First-principles data

[rev-vdW-DF2] β-Si3N4(0001) with 6.0 NH2 and 6.0 NH per nm², band of the symmetric N-H stretch of NH2 bonded to Si (one mode per cell) at the reacting site before the step N-HfCl3* + NH3 → N-HfCl2(NH2)* + HCl (earlier: HfCl4 binds at N-H and loses Cl as HCl), 1.5 nm² cell (remark: not checked against measurements): surface-normal component of the infrared intensity per cell = 2.4 km/mol
[PBEsol] hydroxylated α-cristobalite SiO2(101) (single silanols, 4.9 OH/nm²), band of the symmetric Si-O stretch of O bonded to two Si (mixed with the skeletal bend at Si bonded to C and three O; motion of the slab's own bonds; one mode per cell) at the reacting site after the step O-H* + Si(nPr)(OMe)3 → O-Si(nPr)(OMe)2* + MeOH, cell area 1.6 nm² (remark: not checked against measurements; the product may have lower forms; less sure, as it couples to atoms that were held; rough, from few k-points): I_IR per cell (in-plane, x + y) = 69 km/mol
[PBEsol] otherwise H-covered Ge(110), band of the scissor of SiH2 bonded to C and Ge (one mode per cell) at the reacting site after the step SiH3CH3(g) → SiH2CH3* + H* (at two bonded surface atoms (bare Ge and bare Ge)), 1.4 nm² cell (remark: not checked against measurements; the product may have lower forms): surface-normal component of the infrared intensity per cell = 2.6 km/mol
[PBEsol] AlN(10-10), with one F on each top Al and one H on each top N, band of the N-H stretch of weakly hydrogen-bonded NH bonded to three Al (6 modes per cell), cell area 0.9 nm² (remark: not checked against measurements): surface-normal component of the infrared intensity per cell = 150 km/mol
[rev-vdW-DF2] hydrogen-terminated 4H-SiC(0001) surface with bilayer-high steps, band of the bend of SiH bonded to three C (2 modes per cell) at the reacting site before the step H* + H* → H2(g) (at an atom of a step's edge and the lower terrace's nearest (C-H and Si-H); with very narrow terraces), cell area 2.6 nm² (remark: not checked against measurements; less sure, as it couples to atoms that were held): surface-normal component of the infrared intensity per cell = 0.1 km/mol
[r²SCAN+rVV10] (2×1) phase of H-covered Si(001), band of the bend of SiH bonded to two Si (the higher in wavenumber of 2 such; one mode per cell) at the reacting site after the step H* + H* → H2(g) (with both atoms from the first of two neighbouring top atoms that aren't dimerised (SiH-H and SiH-H); each site atom also has an outer H), cell area 2.4 nm² (remark: not checked against measurements; this method's intensities are noisy on Si and Ge, and weak ones by twofold or more; the product may have lower forms): surface-normal component of the infrared intensity per cell = 0.0 km/mol
[r²SCAN+rVV10] bare (110)-oriented Mo, band of the up-and-down vibration of H bonded to three Mo (mixed with the in-plane vibration of H bonded to three Mo; 2 modes per cell) at the reacting site after the step H2 → H* + H* (H2 dissociates at a bond to H), cell area 1.1 nm² (remark: not checked against measurements; the product may have lower forms): surface-normal component of the infrared intensity per cell = 0.9 km/mol
[r²SCAN+rVV10] bare (0001)-oriented Ru, band of the antisymmetric deformation of CH3 bonded to N (the lower in wavenumber of 2 such; 2 modes per cell) at the reacting site before the step NMe2* + H* → HNMe2 (earlier: HNMe2 dissociates at a bond to H), cell area 1.0 nm² (remark: not checked against measurements): surface-normal component of the infrared intensity per cell = 0.4 km/mol
[rev-vdW-DF2] amorphous InGaZnO4 surface with 6.9 OH groups per nm², band of the bend of OH bonded to In and Zn (the higher in wavenumber of 2 such; one mode per cell), cell area 1.2 nm² (remark: not checked against measurements; one small patch, and a learned potential made the glass): surface-normal component of the infrared intensity per cell = 2.1 km/mol
[rev-vdW-DF2] fluorinated rutile TiO2(110), with 5.2 terminal F and 5.2 bridging F per nm², band of the Ti-F stretch of F bonded to Ti (mixed with the motion of the slab's own bonds; one mode per cell), cell area 1.1 nm² (remark: not checked against measurements; one of several forms of this termination): surface-normal component of the infrared intensity per cell = 330 km/mol
[PBEsol] hydroxylated α-Al2O3(0001), with 15.3 bridging OH per nm², band of the antisymmetric deformation of CH3 bonded to O (6 modes per cell) at the reacting site after the step O-H* + Hf(OMe)4 → O-Hf(OMe)3* + MeOH, 1.4 nm² cell (remark: not checked against measurements; the product may have lower forms; rough, from few k-points): I_IR per cell (in-plane, x + y) = 13 km/mol
[PBEsol] hydroxylated (-111) surface of monoclinic HfO2 with 2.3 terminal OH/nm² and 2.3 bridging OH/nm², band of the skeletal bend at C bonded to two C and N (mixed with the skeletal bend at CH bonded to two C; skeletal bend at Hf bonded to N and six O; the 3rd highest in wavenumber of 4 such; one mode per cell) at the reacting site after the step OH* + aniline → NHPh* + H2O, cell area 1.3 nm² (remark: not checked against measurements; the product may have lower forms): surface-normal component of the infrared intensity per cell = 14 km/mol
[PBEsol] Ir(111), with a quarter layer of O in fcc hollows (2×2), band of the symmetric Ir-O stretch of O bonded to three Ir (4 modes per cell), cell area 1.0 nm² (remark: not checked against measurements): surface-normal component of the infrared intensity per cell = 12 km/mol
[rev-vdW-DF2] clean Si0.5Ge0.5(001)-2×1, band of the rock of GeH3 bonded to Si (mixed with the motion of the slab's own bonds; 2 modes per cell) at the reacting site after the step GeH4(g) → GeH3* + H* (at the two atoms of one dimer (bare Si and bare Si)), cell area 2.5 nm² (remark: not checked against measurements; the product may have lower forms): surface-normal component of the infrared intensity per cell = 1.0 km/mol
[PBEsol] fluorinated wurtzite ZnO(10-10), with 11.9 F per nm², band of the Zn-F stretch of F bonded to two Zn (mixed with the antisymmetric Zn-F stretch of F bonded to two Zn; antisymmetric Zn-F stretch of F bonded to three Zn; one mode per cell), 1.3 nm² cell (remark: not checked against measurements; rough, from few k-points): I_IR per cell (in-plane, x + y) = 0.0 km/mol
[rev-vdW-DF2] bare (111)-oriented Cu, band of the bend of CH bonded to two C (mixed with the C-C stretch of CH bonded to two C; bend of CH bonded to two C and Cu; the 4th highest in wavenumber of 8 such; one mode per cell) at the reacting site after the step aniline → NHPh* + H* (aniline dissociates at a bond to H), cell area 0.9 nm² (remark: not checked against measurements; the product may have lower forms): surface-normal component of the infrared intensity per cell = 0.1 km/mol
[r²SCAN+rVV10] clean GaN(0001)-2×2 with Ga adatoms, band of the bend of OH bonded to Ga (one mode per cell) at the reacting site after the step H2O(g) → OH* + H* (at an adatom and the nearest rest atom (bare Ga and bare Ga)), cell area 1.0 nm² (remark: not checked against measurements; the product may have lower forms): surface-normal component of the infrared intensity per cell = 26 km/mol